Compound & Space group & System & Method & Remark & Substitution energy [eV] \\
\hline
MgNi2O4 & Cmcm & Co substituting for Ni, 1 in 12 & DFT-PBEsol & - & -0.7 \\
NpH$_{3}$ & P-3m1 & Y-for-Np substitution, 1 in 12 & optPBE-vdW & doubtful: it includes the strain energy of another functional's geometry & -1.6 \\
B2 CoAl & Pm-3m & vanadium-for-Co substitution, 1 in 16 & r2SCAN+rVV10 & doubtful: the cells may be in different spin or electronic states, so their differences needn't come from the stated change & 1.0 \\
Sr2ZnIn2 & C2/m & Li substituting for Zn, 1 in 6 & DFT-PBEsol & - & 0.2 \\
BaBi$_{2}$O$_{6}$ & P-31m & Se-for-O substitution, 1 in 18 & DFT (LDA) & doubtful: it includes the strain energy of another functional's geometry & 2.1 \\
Ta$_{6}$Co$_{7}$ & R-3m & Ni-for-Co substitution (6-fold site), 1 in 28 & DFT-HSE06 & - & -0.8 \\
Ca$_{4}$Bi$_{2}$O & I4/mmm & Se-for-Bi substitution, 1 in 10 & DFT-r2SCAN & - & -0.6 \\
HfTa$_{2}$N & P4/nmm & Sn-for-Hf substitution, 1 in 8 & DFT (LDA) & doubtful: it includes the strain energy of another functional's geometry & 5.7 \\
Zn2SiO4-V & Imma & S substituting for O (site 1 of 4), 1 in 16 & DFT-r2SCAN & - & 4.5 \\
Ni6CuAl5 & C2/m & Fe substituting for Ni (next to 7 Al, 1 Cu and 6 Ni), 1 in 12 & DFT-PBEsol & - & 0.7 \\
Cu$_{2}$ZnSiS$_{4}$ & Pc & Cd-for-Cu substitution (site 2 of 2), 1 in 8 & DFT-HSE06 & - & 2.1 \\
FeBi$_{2}$O$_{6}$ & P4$_{2}$/mnm & As-for-Bi substitution, 1 in 8 & DFT-r2SCAN & - & -0.6 \\
RuCoNi$_{6}$Si$_{8}$ & Pm & Al-for-Si substitution (site 7 of 8), 1 in 16 & r2SCAN+rVV10 & - & 0.1 \\
CuInSiTe$_{4}$ & I-4 & Zn-for-Cu substitution, 1 in 5 & MACE-MPA-0 (machine-learned potential) & - & -0.5 \\
Ti2MnIr2NiAl2 & P-4m2 & Pt substituting for Ir (site 1 of 2), 1 in 8 & DFT-HSE06 & - & 0.0 \\
Cd2GeAs4 & Pnma & Ta substituting for Cd, 1 in 8 & SCAN+rVV10 & doubtful: it includes the strain energy of another functional's geometry & 1.6 \\
Y$_{2}$PdGa & P4/mmm & Al-for-Ga substitution, 1 in 8 & DFT-r2SCAN & - & 0.5 \\
Ag$_{2}$SnBiTe$_{4}$ & P2/m & Sb-for-Bi substitution, 1 in 4 & MACE-MPA-0 (machine-learned potential) & - & 0.3 \\
orthorhombic SiSe$_{2}$ & - & Li-for-Si substitution, 1 in 12 & r2SCAN+D3(BJ) & - & 2.4 \\
Co$_{2}$AlSi$_{2}$ & P-3m1 & Ga-for-Si substitution, 1 in 18 & BEEF-vdW & - & 0.6 \\
Mg$_{6}$ZnAl & P-6m2 & Ge-for-Al substitution, 1 in 6 & PET-OMat-S (machine-learned potential) & - & -0.3 \\
BaMg2Au2 & I4/mmm & Ag substituting for Au, 1 in 10 & DFT-HSE06 & - & 1.0 \\
LiNbO3-type MgTiO$_{3}$ & - & In-for-Ti substitution, 1 in 8 & PET-OMat-S (machine-learned potential) & - & 6.2 \\
Ta2WSnS8 & P1 & P substituting for S (site 4 of 8), 1 in 16 & MACE-MPA-0 (machine-learned potential) & doubtful: it includes the strain energy of another functional's geometry & 1.1 \\